GaAl3PSb3 (space group R3m); DFT (PBEsol); E_f: -0.1 eV atom⁻¹